Calculated properties

Within PBEsol, L12 NbRu3 in Pm-3m (uniaxial strain ∥ [110]: -1.2%) (remark: doubtful) is found to have an energy relative to the unstrained cell of 2.289 meV/atom.
Within GAM, FrAg2CuSe2 in C2/m is found to have a transverse speed of sound in a polycrystal of 1.140 km/s and an elastic Debye temperature of 113.6 K.